1. C [Fd3̄m], Na interstitial migration, path: the lowest for long-range travel, charge +1: PBEsol (remark: the same calculation in r2SCAN missed its lab check) minimum eigenvalue of ΔPij = Pij(saddle) − ⟨Pij(ground state)⟩, averaged over orientations, P being the elastic dipole tensor (positive for expansion) -27.3 eV, ΔP2 (ΔP1 ≤ ΔP2 ≤ ΔP3), principal values of the saddle-point elastic dipole minus the orientation-averaged ground-state dipole, positive = expansive 17.7 eV, maximum eigenvalue of the elastic dipole difference P_saddle − ⟨Pgs⟩, with ⟨ ⟩ the average over orientations (positive = expansive) 17.7 eV
2. beta-Ga₂O₃, W substituting for Ga (W_Ga), charge +2, spin 1/2, on the Ga site with 6 O at a mean 2.00 Å, about Cs symmetry, nucleus: Ga with 4 O at 1.82 to 1.91 Å, 3.51 Å from the atom with the most spin, mean of 2 alike: PBEsol on HSE06 geometries (remark: the isotropic part lacks core polarization) ⁶⁹Ga isotropic hyperfine coupling 13.0 MHz, axial hyperfine coupling constant b of ⁶⁹Ga (with A∥ = a + 2b) 0.94 MHz
3. dissociative electron attachment to gas-phase PH₂I yielding H⁻ and PHI: PBE0-D3(BJ)//ωB97X-D3(BJ) (remark: not checked against measurements) thermochemical reaction threshold ΔE(0 K) 2.53 eV
4. 4H-SiC [P63mc], P on C's site next to P on Si's site, in its lowest form at each charge: r2SCAN (remark: not checked against measurements) Ω_rel at q = 0 11.1 Å3, rate of change of formation energy with (001) in-plane biaxial tensile strain at charge 0 -301 meV/%, dE_f/dε for uniaxial stress ∥ [100] (ε > 0 in tension, q = 0, min. over orientations) -138 meV/%, dE_f/dε for uniaxial stress ∥ [100] (ε > 0 in tension, q = 0, max. over orientations) -84 meV/%
5. amorphous InGaZnO_x (In/Ga/Zn molar ratio 2/1/1), Ga atom (bonded to 4 O; 3.55 Å from the defect) at an O vacancy holding one H (charge +1; as H on metal; the missing O was bonded to 2 In and 1 Ga; nearest metals In at 2.1 Å, In at 2.1 Å, Ga at 2.8 Å, Zn at 3.7 Å and Ga at 3.9 Å): r2SCAN (remark: such values missed their lab check; a learned potential made the glass; includes a lasting rearrangement of the glass) ⁷¹Ga QCC (C_Q) 14.1 MHz, electric field gradient asymmetry parameter 0.77
6. Hf substituting for W adjacent to V_S in free-standing monolayer 2H-WS₂: rev-vdW-DF2 (remark: not checked against measurements) formation energy when neutral (from hcp Hf, bcc W and α-S) 2.52 eV
7. Ta-doped SnO₂ (P42/mnm, 4.17% of Sn sites substituted, 1.1×10²¹ cm⁻³), periodic array of neutral dopants, at the undoped r2SCAN lattice, no spin-orbit coupling: TASK on r²SCAN geometries (remark: not checked against measurements) mean energy of the second-lowest Ta d level in the conduction band (above the valence band edge) 5.12 eV, bottom of the second-lowest Ta d level in the conduction band (above the valence band edge) 4.69 eV, top of the second-lowest Ta d level in the conduction band (above the valence band edge) 5.32 eV, filling of the second-lowest Ta d level in the conduction band 0.0 %, share on Ta of the second-lowest Ta d level in the conduction band 62 %
8. otherwise clean Si(001)-(2×1) surface, reaction CH2CH(CH3)2* → H* + CH2C(CH3)2(g) (β-hydride elimination; the group's β H atom goes to a surface Si atom that is two bonds from its site) at the two atoms of one dimer (Si-CH2CH(CH3)2 and Si-H), 2.36 nm² cell: r²SCAN+rVV10 (remark: a state with two lone dangling bonds may have a lower, spin-polarized form) zero-point energy correction to the reaction energy to the separated products -0.12 eV
9. HF on α-cristobalite SiO₂(101) with 4.9 F/nm², coverage 0.61 per nm², intact: r²SCAN+rVV10 total Bader charge summed over the adsorbate atoms, net of nuclear charge -0.02 e, vacuum level shift upon adsorption 0.11 eV
10. gaseous ZnFI, name: fluoroiodozinc: ωB97X-D3(BJ) zero point energy (ZPE) 0.073 eV
11. reaction Ru(CH3C(O)CC(CH3)O)(acac)* → Ru(acac)* + CH3C(O)CC(CH3)O* on Al-terminated RuAl(100), acac: acetylacetonate: r²SCAN+rVV10//rev-vdW-DF2 (remark: this method puts whole depositions too far uphill) reaction energy at infinite separation of the adsorbed species 0.70 eV
12. Al adatom on ZrAl(001) (CrB prototype, Al/Zr termination), ideal cut: r²SCAN + transition-state theory with r²SCAN vibrations (remark: this method missed its lab check on pure metals' adatoms; may include the magnetism of the slab's underside; no saddle was resolved above the path's highest minimum; the saddle point is unconfirmed; uses lower magnetic states in which it wasn't relaxed; this ideal face wouldn't be stable in equilibrium) base-10 logarithm of the defect diffusion coefficient (cm²/s) across [100] at 300 °C -17.3
13. amorphous Al₂O₃ with 7.2 OH groups/nm², F atom (bonded to Si; F-Si 1.63 Å) of intact adsorbed SiF4, coverage 0.90 per nm²: HSE06 ΔSCF on r²SCAN+rVV10 geometries (remark: its lab check passed, but had no case like this; one small patch, and a learned potential made the glass; the surface is metastable, as it has a lower form; a bond of the surface opens) F 1s XPS peak position on a binding-energy scale zeroed at the adsorbate-free surface's vacuum level and calibrated with one measured line 691.20 eV
14. AlN [P6₃mc], ordered alloy formed by replacing 1 out of every 8 Al atoms with Fe, wurtzite structure, neutral Al7FeN8 cell of symmetry P3m1, in shear on (10-10) along [-12-10], other stresses relaxed: PBEsol true shear stress at a shear strain of 21% 15.6 GPa, true shear stress at a shear strain of 24.5% 15.3 GPa, true shear stress at a shear strain of 28% 13.1 GPa
15. Ge-doped rocksalt AlN with Ge on 6.25% of cation sites and charge-compensating cation vacancies on 2.08%, stress-free, one quasi-random Al44Ge3N48 cell: r²SCAN+rVV10 effective coordination number (ECN) of Al 6.0, mean bond length around Al 2.018 Å, effective coordination number (ECN) of Ge 5.9, mean bond length around Ge 1.991 Å, effective coordination number (ECN) of N 5.8, mean bond length around N 2.017 Å
16. the gas-phase ligand exchange InCp + Al(CH3)3 → In(CH3) + Al(CH3)2Cp: r²SCAN-D4//ωB97X-D3(BJ) (remark: not checked against measurements) ΔH of reaction at 298 K 106.3 kJ mol⁻¹